Calculated properties

| Crystal | Symmetry | Case | experiment | Functional | Calculated energy band gap [eV] |
|---|---|---|---|---|---|
| 2H-WSe2 | P63/mmc | at 0.5 GPa | WSe2 (layer-type, P63/mmc) at ambient pressure: band gap = 1.2 eV | LDA | 0.80 |
| In3Ga2N4As | R3m | - | - | PBE | 0.00 |